Computed values

Formula, Space group, Case, Functional, Remark, Ionization potential (IP) [eV]
SnGeSeTe, Pmc2_1, "2D slab, thickness 1 layer", HSE06@PBE, doubtful, 4.35